Computed values

- rock-salt BaTe, carriers: electrons: a model fitted to full electron-phonon transport (PBEsol, on bands fitted to HSE06's, with spin-orbit coupling) best power factor with electrons, as a mean over directions, by a model fitted to full matrix elements 8.9 μW/(cm K²)
- 2H-PbI2, carriers: electrons: a model fitted to full electron-phonon transport (PBEsol, on bands fitted to HSE06's, with spin-orbit coupling) best power factor with electrons, as a mean over directions, by a model fitted to full matrix elements 3.6 μW/(cm K²)
- RbTlS2 in I4/mcm, carriers: electrons: a model fitted to full electron-phonon transport (PBEsol, on bands fitted to HSE06's) best power factor with electrons, as a mean over directions, by a model fitted to full matrix elements 3.0 μW/(cm K²)
- Pb2TeI2 in P3m1, carriers: electrons: a model fitted to full electron-phonon transport (PBEsol, on bands fitted to HSE06's, with spin-orbit coupling) best power factor with electrons, as a mean over directions, by a model fitted to full matrix elements 5.9 μW/(cm K²)
- chalcopyrite CuBS2, carriers: electrons: a model fitted to full electron-phonon transport (PBEsol, on bands fitted to HSE06's, with spin-orbit coupling) best power factor with electrons, as a mean over directions, by a model fitted to full matrix elements 26 μW/(cm K²)